Simulation summary

MACE-MPA-0 (machine-learned potential) gives YLuO3 (P-3m1) (2 + 2 superlattice) a Voigt–Reuss–Hill shear modulus of 53.37 GPa, a Young's modulus E in the Hill approximation of 143.8 GPa, a stiffness matrix element C11 of 265.1 GPa, a stiffness matrix element C12 of 147.5 GPa, a stiffness matrix element C13 of 107.6 GPa and a stiffness matrix element C33 of 192.3 GPa.